the reaction SiH(CH3)3* → SiH(CH3)2* + CH3* on Cu(111); harmonic transition-state theory on RPBE//rev-vdW-DF2 (remark: a lower path, on which other bonds change too, may exist; only an estimate, as no saddle converged); log₁₀(k_−1/s⁻¹), reverse step, per site with θ = 1 for each reacting adsorbate, T = 300 °C 5.9; base-10 logarithm of the reactive sticking coefficient at 300 °C -20.4
the aqueous oxidation of the Si-H bond of Si(OH)-H on an edge of a ten-atom cage cut from silicon and capped with H, as on a (100) face (a cluster model of silicon) by H2O2 with HCl, 3 further explicit waters, etchant at 1 mol/L, its parts already together, multistep oxidation; B3LYP-D4/C-PCM (remark: this method missed its lab check); free energy difference at 25 °C between the two points that fix the ωB97M-V barrier (upper minus lower) 105.4 kJ mol⁻¹
substitutional H at the O site in amorphous Al₂O₃ between two Ru(0001) electrodes, distance to the outermost electrode plane 8.1 Å, interface 1, in am-Al₂O₃, coordination 3 Al, sheet density 10.5×10¹³ cm⁻²; LAK (remark: one site in one model; includes another atom's leaving its site; includes a wider rearrangement of the stack; far spins add noise; not checked against measurements); formation energy with the electron reservoir at the electrode Fermi level and H₂ and O₂ molecules as the atomic reservoirs 2.21 eV
layered hexagonal (held flat) Al₀.₇₅Sc₀.₂₅N with O on 6.25% of anion sites and compensating vacancies on 2.08% of cation sites, lattice-matched in plane to wurtzite (0001), biaxially strained by +3%, one SQS supercell (Al₃₅Sc₁₂N₄₅O₃); r²SCAN+rVV10; CN_eff(Al) 4.2; mean Al bond length 1.918 Å; CN_eff(Sc) 4.7; mean Sc bond length 2.074 Å; CN_eff(N) 4.2; mean N bond length 1.952 Å